Relaxed structures from a DFT study of a free-standing (110) film of 10 cation layers cut from rock salt (Fm-3m) GaN; bare

They can include metastable forms, forms that only their symmetry keeps from distorting, and reference structures, such as a clean host or a free molecule. Many lattices were held, and may come from another functional. Learned potentials proposed many of the starting structures, and made any amorphous part.

A film (10 Ga and 10 N atoms), relaxed in r2SCAN+rVV10:
20
Lattice="2.9824 0 0 0 4.2178 0 0 0 28.4" pbc="T T F"
N 2.728 3.682 6.984
Ga 1.237 2.666 7.233
Ga 2.727 0.368 8.701
N 1.236 1.51 8.751
Ga 1.235 2.469 10.431
N 2.726 3.622 10.389
Ga 2.736 0.332 12.045
N 1.25 1.543 12.093
N 0.227 3.929 13.836
Ga 0.484 2.021 13.887
N 1.932 1.851 15.116
Ga 1.769 4.081 15.071
Ga 1.727 1.932 17.043
N 1.681 3.981 17
N 0.229 1.88 18.245
Ga 0.2 4.032 18.199
N 0.216 3.997 20.146
Ga 0.222 1.907 20.207
Ga 1.708 4.013 21.341
N 1.713 1.893 21.416
